| Formula | Case | Method | Remark | Incorporation energy per atom at the most stable site (H₂ gas reference) [eV] |
|---|---|---|---|---|
| one hydrogen atom introduced into the amorphous Mo₂C structure | in one cell, at the most stable site, with nearby atoms Mo 1.97, Mo 2.01, Mo 2.07, Mo 2.07, Mo 2.08, Mo 2.14 Å away, without zero-point energy | RPBE on rescaled r²SCAN geometries | not checked against measurements; a learned potential made the glass | -0.03 |